DFT results

Within r2SCAN on HSE06 geometries, Sr on Hf's site in HfO2 [Pca21] (charge -1, spin 1/2, about C1 symmetry, nucleus: Sr with 8 O at 2.32 to 3.04 Å, part of the defect, 2.33 Å from the atom with the most spin) (remark: this charge is never the stable one; the electron may be partly the host's own) is found to have a C_Q(⁸⁷Sr) of -57.6 MHz and a net unpaired spin inside the atomic Voronoi polyhedron of 0.021 electrons.